YbPdPb (P-62m), (10-10) surface, ending in half a plane of YbPdPb over Pb; DFT (r2SCAN); E_surf: 0.96 J/m²
Cr2Cs6O7 (P2_1/c, no. 14), (10-2)-oriented surface, CsO termination above Cs; r²SCAN+U (remark: The ionisation energy lies outside the usual range, so it may be wrong); E_surf: 0.22 J/m²
Ba2P7Br (P2_1/m, no. 11), (100)-oriented surface, Ba termination above Br; r²SCAN+rVV10; E_surf: 0.54 J/m²
In6PtSr (P4/mmm, no. 123), (102)-oriented surface, In termination above In and In; DFT (r2SCAN); E_surf: 0.60 J/m²
Sc4AsS2 (Cmcm, no. 63), (001)-oriented surface, a half-occupied layer of ScAs termination above Sc; DFT (r2SCAN); E_surf: 1.11 J/m²
CuRh2Nb (P4/mmm, no. 123), (001)-oriented surface, a half-occupied layer of Rh termination above NbCu; DFT (r2SCAN); E_surf: 2.71 J/m²
LaF3 (P-3c1, no. 165), (10-11)-oriented surface, F termination above a half-occupied layer of F, a half-occupied layer of F and La; DFT (r2SCAN); E_surf: 0.80 J/m²
In2SiF6 (Fmmm), (013) surface, ending in In over F, F and SiF2; r²SCAN+rVV10; E_surf: 0.22 J/m²
VMgY2O6 (P2_1/c, no. 14), (111)-oriented surface, 3 O termination above O; r²SCAN+U; E_surf: 1.34 J/m²
PtFe2Ti (P4/mmm, no. 123), (111)-oriented surface, PtFe2Ti termination above PtFe2Ti; DFT (r2SCAN); E_surf: 2.11 J/m²
Al5Rh2 (P6_3/mmc, no. 194), (10-10)-oriented surface, a half-occupied layer of Al termination above Al; DFT (r2SCAN); E_surf: 1.61 J/m²
RhIn2 (P4/mmm), (111) surface, ending in RhIn2 over RhIn2; DFT (r2SCAN); E_surf: 0.92 J/m²
NiMgGe (Pnma, no. 62), (100)-oriented surface, a half-occupied layer of Mg termination above Ni, Ge, Ge, Ni, 2 Mg and Ni; DFT (r2SCAN); E_surf: 1.19 J/m²
orthorhombic CuSe, (010)-oriented surface, Cu termination above a half-occupied layer of Se, 2 Cu and 2 Se; DFT (r2SCAN); E_surf: 0.35 J/m²
BiCuSe2 (Pnma), (100) surface, ending in Se over Se and Bi; r²SCAN+rVV10; E_surf: 0.49 J/m²
Zr2InC MAX phase (P63/mmc), (10-10) surface, ending in In (out of Zr2In) over 2 Zr (out of Zr2In) and 2 C; DFT (r2SCAN); E_surf: 1.76 J/m²
TiCoSi (Pnma), (001) surface, ending in Co over Si; DFT (r2SCAN); E_surf: 2.73 J/m²
RuAuTe4 (P2/m, no. 10), (001)-oriented surface, a half-occupied layer of Au termination above Te; r²SCAN+rVV10; E_surf: 0.86 J/m²
Ir2CaO6 (Pnma, no. 62), (110)-oriented surface, O termination above O, O and O; DFT (r2SCAN); E_surf: 1.39 J/m²
AgFeV2O7 (P-1), (001) surface, ending in O over Ag; r²SCAN+U; E_surf: 0.66 J/m²
AuPt4Ca (F-43m, no. 216), (100)-oriented surface, a half-occupied layer of Ca termination above 2 Pt; DFT (r2SCAN); E_surf: 1.44 J/m²
FeB-type ZrGe, (100)-oriented surface, Zr termination above Ge; DFT (r2SCAN); E_surf: 2.15 J/m²
AlNb3C (Cmcm, no. 63), (130)-oriented surface, Al termination above 3 Nb; DFT (r2SCAN); E_surf: 2.27 J/m²
Ti2Te3 (R-3, no. 148), (10-10)-oriented surface, Ti2Te3 termination above Ti2Te3; r²SCAN+rVV10; E_surf: 0.78 J/m²